formula  space group  system  theory  remark  result
reaction WO2Cl2(g) + 2/3 NH3(g) → W(s) + 1/3 N2(g) + O2(g) + 2 HCl(g)  -  -  RPBE//rev-vdW-DF2  this method missed its lab check, putting depositions too far uphill  electronic energy change of the reaction, ΔE 6.25 eV; reaction Gibbs energy at 200 °C with all gaseous species at partial pressures of 1 bar 5.03 eV; reaction Gibbs energy at 300 °C with all gaseous species at partial pressures of 1 bar 4.82 eV; reaction Gibbs energy at 400 °C with all gaseous species at partial pressures of 1 bar 4.61 eV
(0001) face of bare ruthenium  -  ordered monolayer of C6H6O (R-OH → RO* + ½ H2, R = phenyl), 3.17 molecules/nm², 1 per cell  r2SCAN+rVV10 on rev-vdW-DF2 geometries  this kind of calculation missed its lab check; such changes were mostly too negative; a ring has leant over, and binds through its carbons  work function change upon coating -1.42 eV
hexagonal La2O3  P-3m1  N on O's site, net spin 0 μB at charge +7 and 1 μB at charge +6, in a metastable form at charge +7  DD-r2SCAN  it has rearranged away from the named sites; one charge is never the lowest (negative U); an unsure charge correction; the host itself traps this carrier about as well  (+6/+7) defect level above the top of the valence band 0.38 eV; (+6/+7) defect level below the bottom of the conduction band 5.65 eV
CuAu-type InGaAs2  -  Ag_Ga center, total magnetic moment 0 μB for q = 0 and 1 μB for q = -1  r2SCAN  the spin is unsure; such values missed their lab check  Franck–Condon shift dFC in charge state 0, from the geometry of charge state -1 0.04 eV; Huang-Rhys parameter for charge state 0, from the relaxed geometry of charge state -1 2.3; effective vibrational quantum ħΩ at charge 0 along the generalized coordinate Q between charge states 0 and -1 11 meV; Franck–Condon shift dFC in charge state -1, from the geometry of charge state 0 0.04 eV; Huang-Rhys parameter for charge state -1, from the relaxed geometry of charge state 0 2.5; effective vibrational quantum ħΩ at charge -1 along the generalized coordinate Q between charge states 0 and -1 12 meV
CHOH on PF3-precovered Rh(111) (3.0 PF3/nm²)  -  surface cell area 1.01 nm²  rev-vdW-DF2  an adsorbed state may be short-lived  Bader charge on the adsorbate (net) -0.04 e; ΔWF on adsorption -0.02 eV; highest harmonic wavenumber of the adsorbate 3411 cm⁻¹
a free-standing (-111) film of 6 cation layers cut from monoclinic (P21/c) Hf0.5Zr0.5O2  -  Hf and Zr in alternate planes, bare, doped with 1 Ba for Hf and 1 O vacancy per 44 Å² cell, dopants in the middle layers  r2SCAN on r2SCAN+rVV10 geometries  not checked against measurements  energy of solution per Ba ion, rock-salt BaO taken up, monoclinic HfO2 given off 1.964 eV per Ba; magnitude of the doping-induced change in the vacuum-level step 0.26 eV
Ge  -  Co_Ge center, at the measured lattice, charge 0, spin 1/2, about C3v symmetry, nucleus: Ge with 4 Ge at 2.45 to 2.47 Å, 3.97 Å from the atom with the most spin, mean of 6 alike  PBEsol on HSE06 geometries  another electronic state than HSE06's; may be spin-contaminated; the isotropic part lacks core polarization  isotropic ⁷³Ge hyperfine constant 0.08 MHz; b(⁷³Ge) (hyperfine tensor with A∥ = a + 2b) 0.26 MHz
amorphous InGaZnO4 (cooled at 3 K/ps)  -  O atom (bonded to 1 In and 3 Zn; 2.54 Å from the defect) at an O vacancy holding two H (charge +2; as one H on metal and a hydroxyl; the missing O was bonded to 2 In and 2 Zn; nearest metals In at 2.1 Å, In at 2.1 Å, Zn at 2.2 Å, Zn at 2.5 Å and Ga at 3.4 Å)  LAK on r2SCAN geometries  such values missed their lab check; a learned potential made the glass  ¹⁷O quadrupolar coupling constant C_Q 2.73 MHz